DFT results

crystal & case & functional & remark & result \\
\hline
gaseous CHClI⁺ & singlet, cation of: chloroiodomethyl radical & ωB97X-D3(BJ) & - & distance between C and H 1.090 Å; distance between C and Cl 1.623 Å; distance between C and I 1.968 Å; Cl-C-H bond angle 117 deg; Cl-C-I bond angle 125 deg; H-C-I bond angle 119 deg \\
aqueous conversion of [Bi(C3H4N2)(OH)(H2O)4]²⁺ (pentagonal pyramidal, singlet, ligand bound by 1 ring N, protonated at ring N) to [Bi(C3H4N2)(OH)(H2O)5]²⁺ (pentagonal bipyramidal, singlet, ligand bound by 1 ring N, protonated at ring N) & balanced by liquid water; ligand, in any protonation state: pyrazole & r2SCAN-D4/SMD//B3LYP-D4 with no outer waters & not checked against measurements & standard-state Gibbs free energy change (25 °C) 2.6 kJ mol⁻¹ \\
the gas-phase dissociative electron attachment e⁻ + SiMe(OEt)2 → Si(OEt)2⁻ + CH3 & - & r2SCAN-D4//ωB97X-D3(BJ) & not checked against measurements & reaction threshold energy from thermochemistry at 0 K 1.82 eV \\
a free-standing (100) film of 6 cation layers cut from polar orthorhombic (Pca21) HfO2 & polar axis c, 1×2 cell, bare, doped with 2 Al for Hf and 1 O vacancy per 51 Å² cell, dopants in the outermost cation layer & r2SCAN+rVV10 & not checked against measurements; the doped film is only metastable & dissolution energy of α-Al₂O₃ in the host, with monoclinic HfO₂ expelled -0.009 eV per Al; dopant-induced shift in the vacuum-level step ΔE_vac (dopant side minus far side) 0.45 eV \\
substrate-free ultrathin film of anatase-type TiO₂ (parent space group I41/amd, (100) orientation, 8 cation layers) & 2×1 surface unit cell, area 72 Å², NH₃ adsorbed on both sides, 2 on each & r2SCAN+rVV10 & not checked against measurements & mean cation Bader charge QB in cation layer 1 from the surface, averaged over the upper and lower faces 2.30 e; mean cation Bader charge QB in cation layer 2 from the surface, averaged over the upper and lower faces 2.33 e; mean cation Bader charge QB in cation layer 3 from the surface, averaged over the upper and lower faces 2.36 e; mean cation Bader charge QB in cation layer 4 from the surface, averaged over the upper and lower faces 2.36 e \\
B* on W(110) & - & rev-vdW-DF2 & this method missed its lab check & E_f (vs. BH₃(g), H₂(g)) -1.21 eV \\
reaction Pt(CH3)2(cod)(g) + SiH4(g) → PtSi(s) + 5 C2H2(g) + 6 H2(g) & cod: 1,5-cyclooctadiene & optB88-vdW//rev-vdW-DF2 & this method missed its lab check, putting depositions too far uphill & reaction energy without zero-point or thermal corrections 10.92 eV; reaction free energy ΔG(T = 200 °C, pi = 1 bar for each gas) 3.37 eV; reaction free energy ΔG(T = 300 °C, pi = 1 bar for each gas) 2.08 eV; reaction free energy ΔG(T = 400 °C, pi = 1 bar for each gas) 0.76 eV \\
clean Cu(111) surface after uptake of 4.6 Cl atoms/nm² & 0.66 nm² supercell & r2SCAN+rVV10 & from a provisional projection & ⟨ICOHP⟩ of intact Cu–Cu back bonds, before modification, surface Cu sites taking up 1 added Cl -0.86 eV; avg. ICOHP (Cu–Cu back bonds, intact), after modification, surface Cu bound to 1 added Cl -0.80 eV \\
amorphous In-Zn oxide (In:Zn = 5:1) & In atom (bonded to 5 O at 2.07 to 2.23 Å), defect-free, quenched sample 1 & HSE06 on r2SCAN geometries & such values missed their lab check, which had only other elements; a learned potential made the glass & indium-115 quadrupolar coupling C_Q 178 MHz \\
elemental silicon-I & v(Si)–Ge(Si), spin magnetic moments of 1 and 0 μB in charge states -1 and -2, respectively, metastable in charge state -1 & HSE06 & - & configuration coordinate displacement ΔQ for the -1/-2 transition 6.12 amu^½ Å; maximum displacement of any atom between the q = -1 and q = -2 geometries 0.73 Å \\
amorphous HfO₂ with 6.7 OH/nm² & reaction O-H* + HfCp2Me2 → O-Hf(C5H5)2Me* + CH4 (HfCp2Me2 = bis(cyclopentadienyl)dimethylhafnium) at a full inhibitor layer of butanethiol (bound by BuSH + OH* → C4H9S* + H2O; 3.3 per nm²), surface cell area 1.19 nm² & optB88-vdW//r2SCAN+rVV10 & not checked against measurements; a surface atom is drawn up, over an unknown barrier; one patch of a glass that a learned potential made; the separated products may be too high & ΔE, separated reactants → separated products -0.96 eV \\
gas-phase reaction Ti2Br8 → 2 TiBr4 & - & PBE0-D3(BJ) & not checked against measurements & enthalpy of dissociation at 298 K 16.3 kJ mol⁻¹; ΔS_reaction (T = 298 K, P = 1 bar) 139 J/(mol K) \\
freestanding Hf₀.₅Zr₀.₅O₂ membrane with (101) faces and 8 cation layers, derived from the polar oIII polymorph (Pca2_1) & P ∥ c, alternating Hf/Zr planes, unpassivated & r2SCAN+rVV10 & not checked against measurements & E(parent bulk) − E(monoclinic P21/c bulk) 38.7 meV per cation; difference in vacuum energy level, positively poled face minus negatively poled face -2.12 eV \\
wurtzite GaN with Sc on 16.7% of the cation sites & (0001) film at -1% biaxial strain, one quasi-random Ga40Sc8N48 cell, uniform polarization reversal through the layered hexagonal structure & r2SCAN & the same calculation in r2SCAN+rVV10 missed its lab check; real films switch at far lower fields & intrinsic coercive field from the maximum slope of the switching path, forward 39.1 MV/cm; backward intrinsic coercive field (maximum-slope estimate from the switching path) 39.3 MV/cm \\
orthorhombic Hf0.5Zr0.5O2(100) on amorphous Al2O3 & O atom (bonded to 2 Hf at 2.03 to 2.17 Å and 1 Zr at 2.12 Å; 5.8 Å into the orthorhombic Hf0.5Zr0.5O2 from the interface) in a stack & PBEsol ΔSCF on HSE06 geometries & atoms' shifts narrowly missed their lab check; one small model of the interface; the alloy is an ordered stand-in & ΔEB(O 1s) relative to the average in the orthorhombic Hf₀.₅Zr₀.₅O₂ interior -0.18 eV; initial-state part of the O 1s shift (relative to the mean line inside the orthorhombic Hf0.5Zr0.5O2) -0.19 eV; final-state (screening) part of the O 1s shift (relative to the mean line inside the orthorhombic Hf0.5Zr0.5O2) 0.01 eV \\
solid Mo(C5H4tBu)2Cl2 & molecular crystal, space group P21 & rev-vdW-DF2 & this method missed its lab check on differences between like compounds; this functional's sublimation energies depend on the pseudopotentials & magnitude of the static lattice energy (vibrations neglected) 161.3 kJ mol⁻¹; ΔH_subl at T = 298 K 155.5 kJ mol⁻¹; intermolecular cohesive energy (molecules fixed in their crystal conformation) 172.7 kJ mol⁻¹; energy change on relaxing an isolated molecule from its crystal geometry -11.4 kJ mol⁻¹ \\